DFT results

r2SCAN predicts that Ga2Li (P4/mmm) has a magnetic moment per atom of 0.00 μ_B/atom.
r2SCAN predicts that InMgLi (P3m1) has a decomposition energy (negative if stable) of 44 meV per atom and a D(E_F) of 0.25 per eV per atom.